DFT (PBEsol) gives the (11-20) surface plane of RbZnP (rubidium zinc phosphide) (#187) (d_slab = 8.1 Å) a computed band gap of 1.3 eV.
HSE12s predicts that the (110) surface plane of Ti3Ge (titanium germanide) (#63) (d_slab = 10.0 Å) has a computed band gap of 0.0 eV.
r2SCAN meta-GGA gives the (110) surface plane of K3In2Br5 (potassium indium bromide) (#139) (d_slab = 6.5 Å) a computed band gap of 3.3 eV.
When bulk Y2C (R-3m) is measured, the band gap is 0 eV (metallic, no gap). DFT (PBEsol) predicts that the (11-20) surface plane of Y2C electride (d_slab = 8.9 Å) has a computed band gap of 0.0 eV.
vdW-DF-cx predicts that Ga2AlAsTe2S (#8) has a computed band gap of 1.3 eV.
r2SCAN meta-GGA predicts that the (010) surface of KAuSe (Cmcm) (12.2 Å film) has a computed band gap of 2.3 eV.
HSE06 hybrid DFT gives CaInBr3 (Cmcm) a computed band gap of 4.0 eV.
HSE12 predicts that the (11-20) surface plane of Sr-Cu-Sn compound SrCu2Sn (#166) (d_slab = 8.9 Å) has a computed band gap of 0.0 eV.